DFT results

Cd3SeS2 (Fdd2)
functional: r²SCAN+rVV10
volume: 26 A^3/atom